LAK with a full core hole on r2SCAN geometries gives an O atom (neighbours Ga at 1.82 Å (which has 4 O), In at 2.08 Å (5 O), In at 2.18 Å (5 O)) in amorphous InGaZnO4 of low density (4.75 g/cm³) (defect-free, quenched sample 1, 1 eV broadening, energy scale calibrated to ZnO's measured peak) (remark: such values missed their lab check; a learned potential made the glass) an onset of the O K-edge absorption (where the cross-section reaches 0.25 Mb) of 531.38 eV, a centroid of the O K-edge absorption (over 528 to 548 eV) of 538.52 eV, a peak energy of the O K-edge absorption (1st of 4 peaks) of 532.7 eV, a peak energy of the O K-edge absorption (2nd of 4 peaks) of 534.6 eV, a peak energy of the O K-edge absorption (3rd of 4 peaks) of 538.5 eV and a peak energy of the O K-edge absorption (4th of 4 peaks) of 542.7 eV.